PBEsol predicts that CuAl2S3Br (space group Cm) has a shear modulus (VRH average) of 24.02 GPa, an E_Hill of 61.51 GPa, a Γ-point frequency of the computational cell's topmost phonon branch of 453.9 cm-1, a VRH Poisson's ratio of 0.281, a longitudinal acoustic velocity (polycrystalline average) of 4.867 km s⁻¹ and an isotropic aggregate VS of 2.688 km s⁻¹.
r²SCAN gives Ti2CuPd5 (space group I4/mmm) (-2.4% biaxial strain in the (001) plane) (remark: without LO-TO splitting) a top zone-centre optical mode of 257 cm-1.
LDA gives In2Al2P3Sb (space group R3m) (+2% biaxial strain in the (11-20) plane) (remark: without LO-TO splitting) a top zone-centre optical mode of 420 cm-1.
PBEsol gives ScBiO4 (space group Cmmm) a shear modulus (VRH average) of 72.72 GPa, an E_Hill of 189.3 GPa, a VRH Poisson's ratio of 0.302, a longitudinal acoustic velocity (polycrystalline average) of 6.117 km s⁻¹ and an isotropic aggregate VS of 3.260 km s⁻¹.
r2SCAN+D3(BJ) gives Sr2SBr2 (space group R-3m) a hole effective mass (harmonic mean over directions) of 0.999 m_e.
r²SCAN predicts that CaMoSe4 (space group I4_1/a) (on the lattice of SrMoSe4) has a ⟨dNN⟩ of 2.466 Å and a mean distance d_avg of the 8 nearest atoms from the Ca site of 3.258 Å.
HSE06 predicts that Y3SiC (space group Pm-3m) (remark: doubtful: it includes the strain energy of another functional's geometry) has a formation energy from the elements of -0.59 eV per atom.
HSE06 predicts that GaAl3As4 (space group P3m1) has a V/N of 22.9 Å3/atom.
LDA predicts that SrMgIrGa (space group R3m) (remark: doubtful) has an average Fermi velocity of 4.525 10⁵ m/s.
LDA gives CaMgVI6 (space group P312) a V/N of 33.6 Å3/atom.
PBEsol predicts that Sr4ZnCdP2As2 (space group Pm) has a formation energy from the elements of -0.87 eV per atom.
r2SCAN+rVV10 predicts that Mg3CdO4 (space group Cmmm) (at 10 GPa) has a V/N of 9.7 Å3/atom.
HISS gives YScIn2N4 (space group P4mm) (-2% biaxial strain in the (001) plane) a theoretical direct band gap of 2.244 eV, a strain energy per atom of 11.04 meV/atom and an average in-plane stress (tensile positive) of -7.232 GPa.
HSE06 predicts that AlGa3P3Sb (space group P3m1) has a conduction-band effective mass of 0.20 m_e.
PBEsol predicts that Mg2BeZn3Te6 (space group P3m1) has a C13 of 28.19 GPa, a C33 of 88.34 GPa, a C44 of 15.21 GPa, a VRH Poisson's ratio of 0.316, a longitudinal acoustic velocity (polycrystalline average) of 3.795 km s⁻¹ and an isotropic aggregate VS of 1.967 km s⁻¹.
r²SCAN predicts that PtCd5 (space group P-62m) has a formation energy from the elements of -0.16 eV per atom.